PET-OMat-S (machine-learned potential) gives Re3Ga (space group I4/mmm) an E_f of 0.28 eV per atom.

r²SCAN gives a two-dimensional structure of TlLuPI a calculated energy band gap of 2.56 eV.

GGA-PBEsol predicts that AlB2-type titanium diboride (space group P6/mmm, #191) has a calculated energy band gap of 0.00 eV. In the lab, TiB2 (P6/mmm) shows a band gap of 0 eV (a metal, no gap).

GGA-PBEsol gives Al2B2N2AsP (space group P3m1) (1 + 1 superlattice) a hole effective mass (harmonic mean over directions) of 0.320 mₑ.

SevenNet-0 (machine-learned potential) predicts that CrSiMo₂N₄ (space group P3̄m1, #164) (2 + 2 superlattice) has an E_f of -0.31 eV per atom.

r²SCAN gives layered hexagonal scandium nitride an electron effective mass m* of 0.38 mₑ.

GGA-PBEsol gives TiZrGe₂ (space group Pmma, #51) an E_f of -0.59 eV per atom.

GGA-PBEsol predicts that SnCs₂GeI₄Br₂ (space group Pmmm, #47) (2 + 2 superlattice) has an average nearest-neighbor distance around Sn (CN = 6) of 3.043 Å.